Simulation summary

| compound | space group | case | method | remark | theoretical bandgap [eV] |
|---|---|---|---|---|---|
| LaSb | - | (110) film, about 15 Å thick | HSE06 hybrid DFT | - | 0.00 |
| RaS2 | C2/c, No. 15 | (010) surface plane, 9.6 Å thick | r2SCAN meta-GGA | - | 2.11 |
| YWO4 | C2/c, No. 15 | (010) surface plane, 10.9 Å thick | HISS | doubtful | 0.50 |
| BaAuSn | Imm2 | - | DFT (PBEsol) | - | 0.00 |
| VMoN2 | P-6m2, No. 187 | - | HSE06 hybrid DFT | - | 0.00 |
| Ti3Te | - | (111) film, about 7 Å thick, with Hf for the outermost Ti | DFT (PBEsol) | - | 0.00 |
| Rh2Ni3 | Immm, No. 71 | (001) surface plane, 12.8 Å thick | SOGGA | - | 0.00 |
| BiSb2GaTe6 | Cm, No. 8 | - | r2SCAN+D3(BJ)-ATM | - | 0.47 |
| MgRuO4 | P2_1/c, No. 14 | (001) surface plane, 5.0 Å thick | PBEsol+DMFT | - | 0.00 |
| BaAgSi | Immm, No. 71 | (100) surface plane, 8.9 Å thick | HSE06 hybrid DFT | - | 0.00 |
| Ni2ZnAl2 | P-3m1, No. 164 | (0001) surface plane, 4.9 Å thick | PBEsol+DMFT | - | 0.00 |
| WRuCu2Al6 | Amm2 | (010) surface, 6.4 Å film | r2SCAN meta-GGA | - | 0.00 |
| V3InO6 | R3 | - | HSE06 hybrid DFT | doubtful | 1.82 |
| InSb2Se | P-1, No. 2 | (010) surface plane, 13.9 Å thick | r2SCAN meta-GGA | - | 1.00 |
| ZrSe2Cl2 | C2/m, No. 12 | 2D sheet, layer count 2 | HSE06+D3 | - | 2.24 |
| Bi2Sb2Se3Te3 | P2/m | - | DFT-LDA | - | 0.00 |
| Cs2K2CdAs2 | R-3m | - | DD-r2SCANH | - | 1.64 |
| Ti4NbGe3 | I4/mcm, No. 140 | (101) surface plane, 9.0 Å thick | HSE06 hybrid DFT | - | 0.00 |
| plutonium ditelluride (PuTe2) | P4/nmm, No. 129 | (101) surface plane, 7.8 Å thick | BEEF-vdW | - | 0.00 |
| ZrV2Ga4 | I4/mmm | - | r2SCAN-L | - | 0.00 |
| NiSe | P42/mnm | (110) surface, 9.1 Å film | HSE06 hybrid DFT | - | 0.00 |
| dizirconium carbide (Zr2C) | P-3m1, No. 164 | - | HSE12s | - | 0.00 |
| Zr2Co2Al | Immm, No. 71 | (100) surface plane, 6.0 Å thick | HSE12s | - | 0.00 |
| LiMgInO3 | Imm2, No. 44 | (010) surface plane, 4.3 Å thick | HSEsol | - | 3.47 |
| LaRhBN | P4/nmm | (001) surface, 7.5 Å film | PBEsol+DMFT | - | 0.00 |
| NaMg2InSe4 | I-42m, No. 121 | - | HSE06 hybrid DFT | - | 2.97 |
| MoNiB2 | - | (001) film, about 13 Å thick (on the ordered crystal's own axes), with Ir for the outermost Ni | HSE12 | - | 0.00 |
| EuAl2Ge2 | P-3m1 | (11-20) surface, 4.2 Å film | r2SCAN meta-GGA | doubtful: the gap is so narrow that the bands may be crossed or inverted | 0.13 |
| Co3Pt4Ni2 | C2/m, No. 12 | (100) surface plane, 7.8 Å thick | HISS | - | 0.00 |
| Ti4MoWP4 | P4/m, No. 83 | - | BLYP | - | 0.00 |
| Zn2Hg3S2Te3 | Cm, No. 8 | - | SG4 | - | 0.00 |
| BaRhPd2Ga4 | R-3m, No. 166 | (11-20) surface plane, 6.4 Å thick | r2SCAN meta-GGA | - | 0.00 |